[DFT-PBEsol] rock-salt HgTe, under 4 GPa: density of states within about 0.2 eV of the Fermi level = 0.513 states/eV per atom, mean Fermi velocity = 9.609 10⁵ m/s
[r2SCAN+rVV10] VNi [I41/amd]: density of states within about 0.2 eV of the Fermi level = 0.833 states/eV per atom, mean Fermi velocity = 2.812 10⁵ m/s, spin polarisation near the Fermi level = 33.07 %, largest spin moment on one atom = 1.130 μB, energy relative to the CsCl type structure = -62.65 meV/atom
[WC] CoIn4 [Ibam]: density of states within about 0.2 eV of the Fermi level = 0.479 states/eV per atom
[r2SCAN+rVV10] B2 IrTi, under 8 GPa: density of states within about 0.2 eV of the Fermi level = 1.657 states/eV per atom
[DFT-r2SCAN] Al4Ti2Y [I4/mmm]: density of states within about 0.2 eV of the Fermi level = 0.892 states/eV per atom
[DFT-r2SCAN] WHfO4 [I-4m2]: density of states within about 0.2 eV of the Fermi level = 0.440 states/eV per atom
[DFT-r2SCAN] IrFeYSi2 [I-4m2], +2% biaxial strain in (001), no Poisson relaxation: density of states within about 0.2 eV of the Fermi level = 0.397 states/eV per atom, energy relative to the unstrained cell = 15.63 meV/atom, mean in-plane stress, positive in tension = 7.691 GPa
[HSEsol] TiNbCo5Pt [Pmm2]: density of states within about 0.2 eV of the Fermi level = 0.361 states/eV per atom
[DFT-PBEsol] CdTi4SiC2 [P-6m2]: density of states within about 0.2 eV of the Fermi level = 0.451 states/eV per atom
[r2SCAN+D3(BJ)] In3BN2Sb2 [Pm]: density of states within about 0.2 eV of the Fermi level = 0.155 states/eV per atom
[DFT-r2SCAN] Pb3Ge3Si2 [R3m], on the lattice of Sn3Ge3Si2: density of states within about 0.2 eV of the Fermi level = 0.243 states/eV per atom
[PBEsol+SOC] PtTa [Pm-3m]: density of states within about 0.2 eV of the Fermi level = 1.397 states/eV per atom
[DFT-HSE06] TiB [Pnma], (010) plane strained biaxially by -1.2%: density of states within about 0.2 eV of the Fermi level = 0.330 states/eV per atom, energy relative to the unstrained cell = 5.440 meV/atom, mean in-plane stress, positive in tension = -7.188 GPa
[DFT-r2SCAN] TaSi3C4 [Amm2]: density of states within about 0.2 eV of the Fermi level = 0.236 states/eV per atom, shear modulus (Hill average) = 125.2 GPa, Young's modulus (Hill average) = 313.6 GPa, Poisson's ratio (Hill average) = 0.252, longitudinal speed of sound in a polycrystal = 8.134 km/s, transverse speed of sound in a polycrystal = 4.682 km/s
[rSCAN] AlPtCoTi [Pmma], +1.5% strain applied along the [010] axis: density of states within about 0.2 eV of the Fermi level = 0.659 states/eV per atom
[SOGGA11] PtNiTa2 [Pmm2], under 2 GPa: density of states within about 0.2 eV of the Fermi level = 0.997 states/eV per atom, mean Fermi velocity = 3.107 10⁵ m/s
[WC] NiFe3 [P4/mmm]: density of states within about 0.2 eV of the Fermi level = 1.117 states/eV per atom, spin polarisation near the Fermi level = -59.00 %, largest spin moment on one atom = 2.686 μB
[TM] SnAgGe2Te4 [P2/m], +1.5% strain applied along the [010] axis: density of states within about 0.2 eV of the Fermi level = 0.462 states/eV per atom
[BEEF-vdW] Ni3CuIr4 [Fmm2]: density of states within about 0.2 eV of the Fermi level = 1.377 states/eV per atom
[OFR2] ordered Co3Si0.5Ge1.5 [Cm], -3.6% strain applied along the [001] axis (remark: doubtful: the average over energy may be far from the value at the Fermi level itself, and can even change the other way): density of states within about 0.2 eV of the Fermi level = 0.413 states/eV per atom
[SCAN] RuW [Pm-3m]: density of states within about 0.2 eV of the Fermi level = 1.249 states/eV per atom, mean Fermi velocity = 4.809 10⁵ m/s, spin polarisation near the Fermi level = 24.62 %, largest spin moment on one atom = 0.550 μB
[DFT-HSE06] Al3InSe2Te4 [Imm2]: density of states within about 0.2 eV of the Fermi level = 0.326 states/eV per atom
[DFT-PBEsol] Ta9Ir [C2/m], +2% uniaxial strain along [010], other dimensions held: density of states within about 0.2 eV of the Fermi level = 0.908 states/eV per atom, energy relative to the unstrained cell = 6.479 meV/atom, uniaxial stress, positive in tension = 6.073 GPa
[DFT-HSE06] HfS [P63/mmc]: density of states within about 0.2 eV of the Fermi level = 0.276 states/eV per atom, mean Fermi velocity = 5.132 10⁵ m/s, shear modulus (Hill average) = 112.8 GPa, Young's modulus (Hill average) = 274.2 GPa, elastic constant C11 = 263.4 GPa, elastic constant C12 = 111.6 GPa